Calculated properties

| Formula | System | Method | Remark | Result |
|---|---|---|---|---|
| Al(111)/w-Al$_{0.67}$Sc$_{0.33}$N(0001)/Al(111) capacitor in short circuit | 8 cation planes thick, ordered alloy with zigzag chains of the rarer cation, fcc Al strained to fit the film, abrupt single-domain model, with 2/3 N added for each outermost cation at its top interface, polarized toward the top interface | PBEsol with a finer k-mesh on r2SCAN+rVV10 geometries | not checked against measurements; an electrode reconstructed; an electrode reconstructed in the reference capacitor; includes any change in the interface's reconstruction | energy change on adding nitrogen to the stoichiometric interface from N$_2$ at 0 K, no correction applied -2.40 eV per N added |
| cassiterite (SnO$_2$) | Mg replacing Sn, charge 0, spin 1, about C2v symmetry, nucleus: O with 2 Sn at 2.15 to 2.18 Å and 1 Mg at 2.22 Å, with the most spin, mean of 2 alike | HSE | - | principal component of A(¹⁷O) with the smallest absolute value 40.2 MHz; ¹⁷O principal hyperfine coupling constant (middle by magnitude) 41.6 MHz; ¹⁷O HFC principal value A$_{ii}$ (greatest in magnitude) -158 MHz; core spin-polarisation contribution to A$_{iso}$(¹⁷O) 57.0 MHz |
| gas-phase reaction ZrI$_2$⁻ → ZrI + I⁻ | - | ωB97M-V//ωB97X-D3(BJ) | not checked against measurements; a ground state's spin is unsure | energy of dissociation at 0 K 2.63 eV |
| (0001)-oriented hexagonal La$_2$O$_3$ with a hydroxyl-terminated surface carrying 10.0 OH sites per nm² | reaction BuSH → SBu* + H* (by S-H scission; BuSH = butanethiol), surface cell area 1.20 nm², p = 10 Pa | transition-state theory on r2SCAN+rVV10 | this method missed its lab check on sticking probabilities; includes a rearrangement of the surface; no saddle was found; the product can fall back, so it assumes a further step that takes 1 s; the slab has a lower form; the surface has many forms, and lower ones may exist; with estimated vibrations | log10 of net reaction events per site per second at 150 °C, disregarding competing reactions 0.9; log10 of net reaction events per site per second at 250 °C, disregarding competing reactions -1.8; log10 of net reaction events per site per second at 350 °C, disregarding competing reactions -3.7; log10 of net reaction events per site per second at 450 °C, disregarding competing reactions -5.0 |